Calculated properties

formula  space group  case  experimental value  method  remark  result
La5Pb3C  P63/mcm  P substituting for C, 1 in 4  -  r2SCAN  -  lattice constant a 9.565 Å; lattice constant c 7.211 Å; mean distance from the doped site to its 6 nearest neighbours 2.935 Å; change in volume per atom 1.795 %
Ti₂PdNi₂(100)  P4/mbm  13.5 Å film  -  r2SCAN  -  surface energy 2.4 J/m2
Y4BiTe3  Cmmm  neutral Te-on-Bi antisite, 32-atom cell, from the pure elements  -  r2SCAN  -  defect formation energy -0.6 eV
V3Si2  P4/mbm  -  -  PET-MAD-S 1.6 (machine-learned potential)  -  elastic constant C44 127.4 GPa; Poisson's ratio (Hill average) 0.228; longitudinal speed of sound in a polycrystal 7.913 km/s; transverse speed of sound in a polycrystal 4.697 km/s; elastic Debye temperature 658.2 K
UPt(112̄0)  R3̄m  5.7 Å film  -  LDA  -  net moment 0.6 μB/atom
V₂WRh(110)  P4/mmm  4.3 Å film  -  vdW-DF2  doubtful: it includes the strain energy of another functional's geometry  surface energy 2.0 J/m2
Ba₅Mg(110)  P4/mmm  6.1 Å film  -  HSE06  doubtful: it includes the strain energy of another functional's geometry  surface energy 0.3 J/m2
La2PbI2  P-3m1  sheet, 2 layers  -  HISS+SOC  doubtful: the gap is so narrow that the bands may be inverted  mean electron mass 0.25 m_e
LiNbO3-type ZnTiO₃  R3c  cerium-for-titanium substitution, 1 in 8  undoped ZnTiO3 (R-3): band gap = 3.06 eV  PBEsol  -  calculated widest gap near the Fermi level 2.135 eV; calculated gap between filled and empty levels 2.135 eV
hexagonal UPt₃(101̄0)  -  9.8 Å film  -  LDA  -  net moment 0.3 μB/atom
RbBeI₃(001)  C2/m  18.0 Å film  -  r2SCAN+SOC  doubtful: it includes the strain energy of another functional's geometry  surface energy 0.1 J/m2
Zr₂TiSe₆  P3̄1m  -  -  rev-vdW-DF2  -  energy of formation -1.3 eV/atom
UB₂O₆  -  neutral vacancy on the oxygen sublattice (next to 1 U) in a sheet, 27-atom cell  -  HSE06  -  calculated gap between filled and empty levels 1.084 eV; largest spin moment on one atom 1.287 μB
TaSnS3Se  P3m1  -  -  r2SCAN+D3(BJ)  doubtful  density of states within about 0.4 eV of the Fermi level 0.285 states/eV per atom
MnSn₂SbO₈  Cmmm  neutral vacancy on the oxygen sublattice (next to 1 Mn, 1 Sb and 1 Sn), 24-atom cell  -  HSE06  -  density of states within about 0.4 eV of the Fermi level 0.000 states/eV per atom; net spin moment of the cell 8 μB; largest spin moment on one atom 3.523 μB
RuAgSn₄  Fmmm  bismuth-for-tin substitution, 1 in 16  -  r2SCAN  -  density of states within about 0.4 eV of the Fermi level 0.333 states/eV per atom
CsKNaP  P3̄m1  -  -  r2SCAN+D3(BJ)  -  energy of formation -0.4 eV/atom
ordered Sn₀.₁₂₅Si₀.₃₇₅Ge₀.₅  Fmm2  bismuth-for-tin substitution, 1 in 4  -  HSE06  -  calculated widest gap near the Fermi level 0.513 eV; calculated gap between filled and empty levels 0.000 eV
Ni₅Cu(112̄0)  P6̄m2  4.9 Å film  -  EAM (force field)  -  surface energy 3.3 J/m2
ZrTi₂Al₅  C2/m  neutral aluminum-on-titanium antisite, 32-atom cell  -  r2SCAN+SOC  -  density of states within about 0.4 eV of the Fermi level 0.437 states/eV per atom
Pt₂Pd₄GeSi₂  P1  copper-for-platinum substitution (3-fold site), 1 in 6  -  r2SCAN  -  substitution energy 0.8 eV
CaAgZn₄  F4̄3m  zirconium-for-calcium substitution, 1 in 4  -  HSE06  doubtful  substitution energy 0.3 eV
Si2Se  -  S substituting for Se in a sheet, 1 in 16  -  SG4  -  electron affinity 4.5 eV
IrBiS  Pca2₁  tin-for-bismuth substitution, 1 in 8  -  optB88-vdW  -  substitution energy -0.1 eV
wurtz-stannite MgCu₂SiS₄  -  molybdenum-for-silicon substitution, 1 in 4  -  r2SCAN  doubtful: two programs disagree under PBEsol  largest spin moment on one atom 1.283 μB
Li₄Sr₃Si₂N₆  C2/m  neutral interstitial copper, 45-atom cell, from the pure elements  -  r2SCAN  -  defect formation energy 4.6 eV
Mg₃Zn₅S₃O₂SeTe₂  Pmm2  -  -  PBEsol  doubtful: the cell and its end members may not have kept one structure  energy of mixing from Zn8S3O2SeTe2 and Mg8S3O2SeTe2 in the Pmm2 structure -27.38 meV/atom
MnPd14Cu  P4/mmm  neutral Cu-on-Pd antisite (site 1 of 5), 32-atom cell  -  r2SCAN  -  density of states within about 0.4 eV of the Fermi level 1.096 states/eV per atom; spin polarisation near the Fermi level -14.84 %; net spin moment of the cell 15.69 μB; largest spin moment on one atom 4.263 μB
HgZn₂S₂Te  Imm2  indium-for-mercury substitution, 1 in 5  -  r2SCAN+D4  -  calculated widest gap near the Fermi level 0.409 eV; calculated gap between filled and empty levels 0.000 eV
Hf3Ta4NbC8  P2/m  Zr substituting for Ta (site 1 of 3), 1 in 8  -  r2SCAN+SOC  doubtful: it includes the strain energy of another functional's geometry  substitution energy -0.5 eV
IrPt2Al3  I4/mmm  -  -  rev-vdW-DF2  -  density of states within about 0.4 eV of the Fermi level 0.227 states/eV per atom
Ti5Si3  P63/mcm  -  -  optB86b-vdW  -  density of states within about 0.4 eV of the Fermi level 0.726 states/eV per atom